{"compound": "palladium silicide (Pd2Si)", "space_group": "P-62m", "system": "interstitial cobalt (Co_i) diffusion", "method": "RPBE on r2SCAN geometries", "remark": "not checked against measurements; the whole cell distorts, so it may depend on the cell's size", "migration barrier (in all three dimensions) [eV]": 1.47, "solution energy at the highest saddle (against bulk Co) [eV]": 2.45}
{"compound": "molybdenum silicide (Mo3Si)", "space_group": "Pm-3n", "system": "interstitial antimony (Sb_i) diffusion", "method": "optB86b-vdW on r2SCAN geometries", "remark": "not checked against measurements", "migration barrier (in all three dimensions) [eV]": 3.01, "solution energy at the highest saddle (against bulk Sb) [eV]": 10.44, "energy of the true interstitial above the lowest form, where it takes a host atom's site [eV]": 1.87, "migration barrier as a true interstitial, never resting on a host atom's site [eV]": 1.13}
{"compound": "titanium silicide (TiSi2)", "space_group": "Cmcm", "system": "vacancy-assisted rhenium migration, on Ti's site, paired with a vacancy of Ti, axes a < c < b", "method": "PBEsol on r2SCAN geometries", "remark": "not checked against measurements; an upper bound; activation energies built on it missed their lab check", "migration barrier (along [001]) [eV]": 4.78, "upper bound on the migration barrier (within the (010) plane) [eV]": 5.60, "upper bound on the migration barrier (in all three dimensions) [eV]": 7.08, "top of the highest hop in which the guest moves (above the lowest guest-vacancy pair) [eV]": 4.24}
{"compound": "rhombohedral LaAlO3", "space_group": "R-3c", "system": "F migration by the vacancy mechanism, path: the lowest for long-range travel, on O's site, paired with a vacancy of O, charge +1", "method": "HSE06", "remark": "the pair may not be bound; an unconfirmed saddle; not checked against measurements", "migration barrier [eV]": 3.11}
{"compound": "diffusion of the Ir vacancy in bulk IrAl", "method": "PBEsol", "remark": "the same calculation in r2SCAN missed its lab check", "migration barrier [eV]": 4.57}
{"compound": "diffusion of the interstitial H along the Σ19 (331)[1-10] symmetric tilt grain boundary in diamond-cubic Si", "system": "charge -1", "method": "PBEsol", "remark": "not checked against measurements; no finite-size charge correction", "migration barrier (along [1-10]) [eV]": 0.14}
{"compound": "nickel silicide (Ni3Si)", "space_group": "Pm-3m", "system": "interstitial tungsten (W_i) diffusion", "method": "RPBE on r2SCAN geometries", "remark": "not checked against measurements", "migration barrier (in all three dimensions) [eV]": 1.48, "solution energy at the highest saddle (against bulk W) [eV]": 5.89}
{"compound": "WC-type TaN", "system": "vacancy-mediated silver diffusion on the tantalum sublattice, path: the lowest for long-range travel within one plane", "method": "r2SCAN", "remark": "not checked against measurements", "migration barrier [eV]": 3.10, "migration volume (positive if pressure raises the barrier) [Å³]": 0.8, "slope of the migration barrier with tensile biaxial strain in the (001) plane [meV/%]": -62, "slope of the migration barrier with tensile strain under uniaxial stress along [100] (minimum over orientations) [meV/%]": -75, "slope of the migration barrier with tensile strain under uniaxial stress along [100] (maximum over orientations) [meV/%]": 70}
{"compound": "zincblende GaP", "space_group": "F-43m", "system": "vacancy-mediated zinc diffusion on the gallium sublattice, path: the lowest for long-range travel, charge -4", "method": "r2SCAN", "remark": "the pair may not be bound; not checked against measurements", "migration barrier [eV]": 2.03}
{"compound": "zirconium boride (ZrB2)", "space_group": "P6/mmm", "system": "vacancy-assisted cadmium migration, on Zr's site, paired with a vacancy of Zr", "method": "RPBE on r2SCAN geometries", "remark": "not checked against measurements; activation energies built on it missed their lab check", "migration barrier (within the (001) plane) [eV]": 4.92, "upper bound on the migration barrier (in all three dimensions) [eV]": 8.10, "top of the highest hop in which the guest moves (above the lowest guest-vacancy pair) [eV]": 0.80}
{"compound": "Au", "space_group": "Fm-3m", "system": "Mo migration by the vacancy mechanism, path: the lowest for long-range travel, on Au's site, paired with a vacancy of Au", "method": "RPBE", "migration barrier [eV]": 1.21}
{"compound": "TiC", "space_group": "Fm-3m", "system": "Fe migration by the interstitial mechanism", "method": "r2SCAN", "remark": "not checked against measurements", "migration barrier (in all three dimensions) [eV]": 1.25, "solution energy at the highest saddle (against bulk Fe) [eV]": 7.17}
{"compound": "Hf", "space_group": "P63/mmc", "system": "vacancy-assisted germanium migration, on Hf's site, paired with a vacancy of Hf", "method": "optB86b-vdW on r2SCAN geometries", "remark": "not checked against measurements", "migration barrier (within the (001) plane) [eV]": 0.81, "upper bound on the migration barrier (in all three dimensions) [eV]": 0.97, "top of the highest hop in which the guest moves (above the lowest guest-vacancy pair) [eV]": 0.81, "solute-vacancy binding energy (positive if they attract) [eV]": 0.13}
{"compound": "tungsten silicide (WSi2)", "space_group": "I4/mmm", "system": "interstitial rhodium (Rh_i) diffusion", "method": "r2SCAN", "remark": "not checked against measurements", "migration barrier (within the (001) plane) [eV]": 3.52, "upper bound on the migration barrier (in all three dimensions) [eV]": 3.91}
{"compound": "diffusion of the pair of substitutional Cl and a vacancy on Si sites in bulk MnP-type NiSi", "method": "r2SCAN", "remark": "not checked against measurements", "migration barrier [eV]": 1.45}
{"compound": "diffusion of the pair of substitutional Co and a vacancy on Al sites in bulk Al3Sc", "method": "RPBE", "remark": "the same calculation in r2SCAN missed its lab check", "migration barrier [eV]": 1.28}
{"compound": "ZB InP", "system": "interstitial hafnium (Hf_i) diffusion, path: the lowest for long-range travel, charge +4", "method": "PBEsol", "migration barrier [eV]": 2.37}
{"compound": "Al", "space_group": "Fm-3m", "system": "Cd migration by the vacancy mechanism, on Al's site, paired with a vacancy of Al", "method": "PBEsol on r2SCAN geometries", "remark": "not checked against measurements", "migration barrier (in all three dimensions) [eV]": 0.64, "top of the highest hop in which the guest moves (above the lowest guest-vacancy pair) [eV]": 0.35, "solute-vacancy binding energy (positive if they attract) [eV]": 0.12}
{"compound": "cubic BAs", "space_group": "F-43m", "system": "Ca migration by the interstitial mechanism, path: the lowest for long-range travel, charge +2", "method": "HSE06", "remark": "not checked against measurements", "migration barrier [eV]": 2.43, "migration volume (positive if pressure raises the barrier) [Å³]": 2.9, "slope of the migration barrier with tensile biaxial strain in the (001) plane [meV/%]": -41, "slope of the migration barrier with tensile strain under uniaxial stress along [110] (minimum over orientations) [meV/%]": -120, "slope of the migration barrier with tensile strain under uniaxial stress along [110] (maximum over orientations) [meV/%]": 80}
{"compound": "zirconium nitride (ZrN)", "space_group": "Fm-3m", "system": "interstitial iron (Fe_i) diffusion", "method": "r2SCAN", "remark": "not checked against measurements", "migration barrier (in all three dimensions) [eV]": 0.11, "solution energy at the highest saddle (against bulk Fe) [eV]": 7.04}
{"compound": "diffusion of the pair of substitutional Cu and a vacancy on Ti sites along the Σ5 (210)[001] symmetric tilt grain boundary in rock-salt TiN", "method": "PBEsol", "remark": "not checked against measurements; may depend on the cell's width", "migration barrier (along [1-20]) [eV]": 3.26, "migration barrier in the easiest direction minus the bulk's [eV]": 0.11, "migration barrier in the easiest direction minus the bulk's, plus the segregation energy [eV]": -1.12}
{"compound": "RhAl intermetallic", "space_group": "Pm-3m", "system": "vacancy-assisted silicon migration, on Al's site, paired with a vacancy of Al", "method": "RPBE on r2SCAN geometries", "remark": "not checked against measurements; activation energies built on it missed their lab check", "migration barrier (in all three dimensions) [eV]": 2.04, "top of the highest hop in which the guest moves (above the lowest guest-vacancy pair) [eV]": 1.52}
{"compound": "cubic Y2O3", "space_group": "Ia-3", "system": "interstitial indium (In_i) diffusion, path: the lowest for long-range travel, charge +3", "method": "r2SCAN", "remark": "not checked against measurements", "migration barrier [eV]": 1.47, "migration volume (positive if pressure raises the barrier) [Å³]": 6.1, "slope of the migration barrier with tensile biaxial strain in the (001) plane (minimum over orientations) [meV/%]": -242, "slope of the migration barrier with tensile biaxial strain in the (001) plane (maximum over orientations) [meV/%]": 61, "slope of the migration barrier with tensile strain under uniaxial stress along [110] (minimum over orientations) [meV/%]": -189, "slope of the migration barrier with tensile strain under uniaxial stress along [110] (maximum over orientations) [meV/%]": 73}
{"compound": "diffusion of the pair of substitutional Cl and a vacancy on Si sites in bulk CoSi2", "method": "RPBE", "remark": "the same calculation in r2SCAN missed its lab check", "migration barrier [eV]": 1.61}